Calculated properties

- Mg3RuI8 in P6_3mc: HSE06+D3 computed band gap 2.92 eV
- V2Mo4N7 in P6_3/mcm: r2SCAN computed band gap 0.00 eV
- zinc(II) iodide in P1: HSE06 computed band gap 3.21 eV; vs experimental value: ZnI2 (I41/acd): band gap 4.75 eV
- BiSbSeS2 in Pnma: HSE06 computed band gap 1.44 eV